Simulation summary

fluorinated m-HfO2(001) with 7.6 bridging F/nm², surface Hf atom (bonded to 4 O and 2 F, and to N of the adsorbate; 0.9 Å below the adsorbate-free surface's top heavy atom) beside intact adsorbed SiMe3(NMe2), at a coverage of 0.95/nm² by HSE06 ΔSCF on r2SCAN+rVV10 geometries (remark: its lab check passed, but had no case like this; one of several forms of this termination; the surface is metastable, as it has a lower form; its calibration, in a metal, may not carry over; less sure for a transition metal in a compound) => Hf 4f7/2 binding energy (referenced to the vacuum level of the adsorbate-free surface, calibrated to one measured line) 22.70 eV